DFT results

Crystal & Symmetry & Case & Functional & Lattice parameter along the a axis [Å] & Unit-cell edge length c [Å] & Volumetric mass density [g/cm3] & Mean NN distance [Å] & Shortest Ca–neighbor distance in the first coordination shell [Å] & Maximum first-shell bond length around calcium [Å] \\
\hline
CaAgCuSi2 & #119 & at 3 GPa & r²SCAN & 4.098 & 10.15 & 5.213 & 2.531 & 3.116 & 3.262 \\